Calculated properties

We ran TASK on CuV3O8 (space group C2/m) and found that its density of states within about 0.4 eV of the Fermi level is 0.322 states/eV per atom, its spin polarisation near the Fermi level is 33.79 % and its largest spin moment on one atom is 0.838 μB.

We ran DFT-r2SCAN on SiTe2 (space group #205) (uniaxial [111] strain of -1.6%) and found that its density of states within about 0.4 eV of the Fermi level is 0.549 states/eV per atom, its energy relative to the unstrained cell is 1.441 meV/atom and its uniaxial stress, positive in tension is -1.087 GPa.

We ran DFT-r2SCAN on Mn5Te4 (space group #87) (ferromagnetic (001) planes stacked antiferromagnetically) and found that its density of states within about 0.4 eV of the Fermi level is 0.438 states/eV per atom, its largest spin moment on one atom is 4.180 μB and its energy relative to the ferromagnetic start is -62.81 meV per Mn atom.

We ran WC on Ta2RuCo (space group P4/mmm) (at 8 GPa) and found that its density of states within about 0.4 eV of the Fermi level is 0.916 states/eV per atom and its largest spin moment on one atom is 1.113 μB.

When TiFeIrZn (space group #216) (↑↑↓↓ spin order) is calculated with DFT-r2SCAN, the density of states within about 0.4 eV of the Fermi level is 0.787 states/eV per atom and the largest spin moment on one atom is 2.743 μB.

We ran DFT-PBEsol on HfFe4Al8 (space group #139) (under an applied pressure of 5 GPa) and found that its density of states within about 0.4 eV of the Fermi level is 0.526 states/eV per atom, its spin polarisation near the Fermi level is -12.82 %, its shear modulus (Hill average) is 108.2 GPa, its Young's modulus (Hill average) is 267.2 GPa, its elastic constant C11 is 350.4 GPa and its elastic constant C12 is 78.53 GPa.

When W2Rh2CoAl5 (space group #1) (Cm configuration) is calculated with DFT-r2SCAN, the density of states within about 0.4 eV of the Fermi level is 0.406 states/eV per atom and the energy relative to the C2/m order is 2.707 meV/atom.

We ran r2SCAN+SOC on CaCoIn (space group #62) (under an applied pressure of 1 GPa) and found that its density of states within about 0.4 eV of the Fermi level is 0.960 states/eV per atom.

We ran OFR2 on NbAuGa (space group P-6m2) (on the lattice of ZrAuGa) and found that its density of states within about 0.4 eV of the Fermi level is 0.799 states/eV per atom.

We ran DFT (LDA) on Na3Al3Ga2N6 (space group #174) and found that its density of states within about 0.4 eV of the Fermi level is 0.216 states/eV per atom.

We ran DFT-r2SCAN on Nb4CoPtAl6 (space group #164) ((0001) in-plane biaxial strain of -2.4%) and found that its density of states within about 0.4 eV of the Fermi level is 0.542 states/eV per atom, its energy relative to the unstrained cell is 19.28 meV/atom and its mean in-plane stress, positive in tension is -8.802 GPa.

When MnPt5 (space group #38) is calculated with DFT-HSE06, the density of states within about 0.4 eV of the Fermi level is 0.711 states/eV per atom, the spin polarisation near the Fermi level is -31.93 % and the largest spin moment on one atom is 4.402 μB.

When Sn4S5Te3 (space group P3m1) (+2% uniaxial strain along [1-100]) is calculated with MGGAC, the density of states within about 0.4 eV of the Fermi level is 0.159 states/eV per atom.

We ran DFT-PBEsol on Ba2CaRu3O9 (space group R-3m) and found that its density of states within about 0.4 eV of the Fermi level is 0.586 states/eV per atom.

We ran DFT-PBEsol on Nb2Sn3Ge (space group #43) (uniaxial [001] strain of +1.2%) and found that its density of states within about 0.4 eV of the Fermi level is 0.517 states/eV per atom, its energy relative to the unstrained cell is 1.399 meV/atom and its uniaxial stress, positive in tension is 1.588 GPa.

When CdHgSe2 (space group #123) (under an applied pressure of 1 GPa) is calculated with DFT-r2SCAN, the density of states within about 0.4 eV of the Fermi level is 0.373 states/eV per atom.

We ran DFT-HSE06 on Co3Cu2AgSb6 (space group #148) and found that its density of states within about 0.4 eV of the Fermi level is 0.407 states/eV per atom.

When ReNiSn (space group F-43m) is calculated with rMS-RPBEl, the density of states within about 0.4 eV of the Fermi level is 0.929 states/eV per atom, the spin polarisation near the Fermi level is -25.53 % and the largest spin moment on one atom is 1.817 μB.

When YRu12B6 (space group #166) is calculated with OFR2, the density of states within about 0.4 eV of the Fermi level is 0.725 states/eV per atom.

We ran SG4 on Ta8Nb2MnMo (space group I4/mmm) and found that its density of states within about 0.4 eV of the Fermi level is 1.066 states/eV per atom.

We ran HISS on ReSnTeS2Se (space group #8) ((010) in-plane biaxial strain of -3%) and found that its density of states within about 0.4 eV of the Fermi level is 0.273 states/eV per atom.

When Ti2IrCo (space group #166) is calculated with OFR2, the density of states within about 0.4 eV of the Fermi level is 0.617 states/eV per atom and the largest spin moment on one atom is 1.336 μB.

We ran r2SCAN+rVV10 on NbSn3S2Se6 (space group #10) (uniaxial [001] strain of -1.5%) and found that its density of states within about 0.4 eV of the Fermi level is 0.226 states/eV per atom, its energy relative to the unstrained cell is 1.957 meV/atom and its uniaxial stress, positive in tension is -1.630 GPa.

We ran mBEEF on Mg6MnAs2 (space group #190) (remark: not the ground state) and found that its density of states within about 0.4 eV of the Fermi level is 0.449 states/eV per atom, its spin polarisation near the Fermi level is -57.47 % and its largest spin moment on one atom is 4.015 μB.